compound  symmetry  case  method  remark  result
Y2AlVO6  P21/c  -  r²SCAN  -  shear modulus 104 GPa; E-modulus 267 GPa
Ti3BO  Cmcm  (130) surface  r²SCAN  -  workfunction 3.79 eV
Cu₁₂Sb₃AsS₁₆  Amm2  -  r²SCAN  -  atomic volume 19.1 A^3/atom
Mg₅RhPd₅Bi  Pmmm  -  r²SCAN  -  density of states at the Fermi level 0.34 per eV per atom
SrAlTaO₅  C2/c  -  HSE06  -  ε_∞ 3.46; frequency of the lowest-lying optic mode at the zone centre 64 cm^-1; maximum phonon frequency ω_max at Γ (with NAC) 948 cm^-1
(111) cubic pyrochlore lead pyrotantalate surface  -  -  r2SCAN+rVV10  may be polar  E_surf 1.62 J/m^2
(100) Sr₁₂PbBi₅PtSc₅O₃₆ surface  P1  -  r²SCAN  may be polar  E_surf 1.24 J/m^2
TiTaAl₂  P4/mmm  -  r²SCAN  -  computed bandgap energy 0.00 eV